At the LAK on r²SCAN geometries level, an O atom (bonded to 1 In, 1 Ga and 1 Zn; 3.94 Å from the defect) at an O vacancy holding two H (charge 0; as two H on metals; the missing O was bonded to 2 In and 2 Zn; nearest metals In at 2.2 Å, In at 2.2 Å, Zn at 2.4 Å, Zn at 3.1 Å and Zn at 3.1 Å) in amorphous In-Ga-Zn oxide (In:Ga:Zn = 2:1:3) (remark: such values missed their lab check; a learned potential made the glass) shows an electric quadrupole coupling constant C_Q of the O-17 nucleus of 4.45 MHz.
According to r2SCAN meta-GGA, an O atom (bonded to 1 In and 2 Ga; to 2 In and 2 Ga without the defect; 3.17 Å from the defect) at interstitial H (charge -1; as H on metal; nearest metals In at 1.8 Å, Zn at 2.0 Å, In at 2.6 Å, Ga at 3.0 Å and Ga at 3.2 Å) in amorphous In-Ga-Zn oxide (In:Ga:Zn = 4:1:1) (remark: such values missed their lab check; a learned potential made the glass; usually not the lowest form at this charge) has an electric quadrupole coupling constant C_Q of the O-17 nucleus of 4.73 MHz and a quadrupole asymmetry parameter η of 0.39.
According to r2SCAN meta-GGA, an O atom (bonded to 4 Zn; 3.65 Å from the defect) at interstitial H (charge +1; as a hydroxyl; nearest metals Zn at 2.3 Å, Zn at 2.4 Å, Zn at 2.6 Å, Zn at 2.7 Å and Zn at 2.8 Å) in amorphous indium-zinc oxide (1:5 In:Zn) (remark: such values missed their lab check; a learned potential made the glass; includes a lasting rearrangement of the glass; the sign means little, as η is near 1) has an electric quadrupole coupling constant C_Q of the O-17 nucleus of -0.82 MHz and a quadrupole asymmetry parameter η of 0.90.
At the HSE06 on r²SCAN geometries level, an O atom (bonded to 1 In, 1 Ga and 2 Zn; 2.70 Å from the defect) at interstitial H (charge -1; as a hydroxyl; nearest metals Zn at 2.4 Å, Zn at 2.6 Å, Ga at 2.7 Å, In at 2.7 Å and In at 3.0 Å) in a-InGaZnO (In:Ga:Zn = 3:2:1) (remark: such values missed their lab check; a learned potential made the glass; metals trap two of the electrons, and in HSE06 such forms are almost never as stable as charge +1; includes a lasting rearrangement of the glass) shows an electric quadrupole coupling constant C_Q of the O-17 nucleus of 2.25 MHz.
According to LAK on r²SCAN geometries, an O atom (bonded to 4 In; to 3 In and 1 Ga without the defect; 1.98 Å from the defect) at an O vacancy holding one H (charge +1; as H on metal; the missing O was bonded to 4 In; nearest metals In at 2.0 Å, In at 2.3 Å, In at 2.4 Å, In at 2.5 Å and In at 3.3 Å) in amorphous indium-gallium oxide (2:1 In:Ga) (remark: such values missed their lab check; a learned potential made the glass; includes a lasting rearrangement of the glass) has an electric quadrupole coupling constant C_Q of the O-17 nucleus of 2.94 MHz.
At the r2SCAN meta-GGA level, an O atom (bonded to 2 In and 2 Ga; 3.56 Å from the defect) at an O vacancy (charge +2; the missing O was bonded to 1 In and 2 Ga; nearest metals Ga at 2.1 Å, In at 2.1 Å, Ga at 2.2 Å, Ga at 2.6 Å and Ga at 3.4 Å) in amorphous indium-gallium oxide (1:2 In:Ga) (remark: such values missed their lab check; a learned potential made the glass) shows an electric quadrupole coupling constant C_Q of the O-17 nucleus of 3.30 MHz and a quadrupole asymmetry parameter η of 0.47.
At the HSE06 on r²SCAN geometries level, an O atom (bonded to 1 In and 2 Ga at 1.79 to 2.17 Å) in a-InGaZnO (In:Ga:Zn = 1:3:2) (melt-quench model no. 8, without defects) (remark: such values missed their lab check; a learned potential made the glass; the sign means little, as η is near 1) shows an electric quadrupole coupling constant C_Q of the O-17 nucleus of -5.59 MHz.
At the r2SCAN meta-GGA level, an O atom (bonded to 3 In; 3.97 Å from the defect) at interstitial H (charge -1; as a hydroxyl; nearest metals In at 2.6 Å, In at 2.6 Å, In at 2.7 Å, In at 2.8 Å and In at 3.1 Å) in a-InGaZnO (In:Ga:Zn = 10:1:1) (remark: such values missed their lab check; a learned potential made the glass; it may ionize in a larger cell; metals trap two of the electrons, and in HSE06 such forms are almost never as stable as charge +1) shows an electric quadrupole coupling constant C_Q of the O-17 nucleus of 5.26 MHz and a quadrupole asymmetry parameter η of 0.67.